DFT results

β-molybdenum digermanide (I4/mmm, tetragonal) was studied in DFT-r2SCAN, where its states at the Fermi level per eV per atom of its element (Mo 4d) equals 0.24, its states at the Fermi level per eV per atom of its element (Ge 4s) equals 0.013 and its states at the Fermi level per eV per atom of its element (Ge 4p) equals 0.040. Within DFT-r2SCAN, tin ruthenium selenide (SnRuSe) (P2_1/c, monoclinic) is found to have a states at the Fermi level per eV per atom of its element (Sn 5s) of 0.031, a states at the Fermi level per eV per atom of its element (Sn 5p) of 0.46, a states at the Fermi level per eV per atom of its element (Ru 4d) of 1.04 and a states at the Fermi level per eV per atom of its element (Se 4p) of 0.42. TiNbSi2P2 (P4mm, tetragonal) was studied in DFT-r2SCAN, where its states at the Fermi level per eV per atom of its element (Ti 3d) equals 0.53, its states at the Fermi level per eV per atom of its element (Nb 4d) equals 0.44, its states at the Fermi level per eV per atom of its element (Si 3p) equals 0.10 and its states at the Fermi level per eV per atom of its element (P 3p) equals 0.15. Within DFT-r2SCAN, BaBiO3 (barium bismuthate) (R-3, rhombohedral) is found to have a states at the Fermi level per eV per atom of its element (Ba 5d) of 0.010, a states at the Fermi level per eV per atom of its element (Bi 6s) of 0.060, a states at the Fermi level per eV per atom of its element (Bi 6p) of 0.002 and a states at the Fermi level per eV per atom of its element (O 2p) of 0.053.